1. ordered Ge1.5Si1.5N4 [Pm], -2.25% strain applied along the [010] axis: PET-MAD-S 1.6 (machine-learned potential) energy relative to the unstrained cell 8.164 meV/atom, uniaxial stress, positive in tension -10.49 GPa
2. Si4C [Cm], +1% biaxial strain in the (0001) plane: GFN1-xTB (tight binding) energy relative to the unstrained cell 2.146 meV/atom, mean in-plane stress, positive in tension 2.030 GPa
3. Si3C2Ge [Imm2], -3% biaxial strain in the (001) plane, other dimensions held: PBE (remark: doubtful) energy relative to the unstrained cell 25.78 meV/atom
4. CuMg4Se5 [I4/mmm], (001)-plane biaxial strain: +1.5%, cell clamped out of plane: PET-OMat-S (machine-learned potential) energy relative to the unstrained cell 4.170 meV/atom, mean in-plane stress, positive in tension 2.113 GPa
5. Sb2Se3, nanosheet, uniaxial strain of +2% parallel to the shortest primitive vector: PBEsol energy relative to the unstrained cell 2.188 meV/atom, uniaxial stress, positive in tension 0.918 N/m
6. Al6CoIr5 [Cmmm], +1% strain applied along the [100] axis: PET-OMat-S (machine-learned potential) energy relative to the unstrained cell 1.173 meV/atom, uniaxial stress, positive in tension 2.808 GPa
7. Cs2PbSnI6 [P4/m], -2% biaxial strain in the (001) plane: PBEsol energy relative to the unstrained cell 4.232 meV/atom, mean in-plane stress, positive in tension -0.749 GPa
8. ordered Hf0.5Zr1.5NbN3 [P3m1], +1% isotropic strain within the (0001) plane: PBEsol (remark: doubtful) energy relative to the unstrained cell 3.223 meV/atom